Calculated properties

HSE06 run on Cr3As2O8 in P-1, on the lattice of Cu3As2O8 finished: calculated E_g = 2.83 eV
PBEsol run on orthorhombic SrAg2GeS4 in #31 finished: calculated E_g = 1.21 eV; vs expt.: SrAg2GeS4 (tetragonal): band gap = 1.73 eV
r2SCAN run on trigonal In6P3AsSb2 in #156, +1% uniaxial strain along [0001] finished: strain averaged over the two transverse directions = -0.226 %
HSE06 run on tetragonal TaPd6Zn in #123, at 9 GPa finished: calculated E_g = 0.00 eV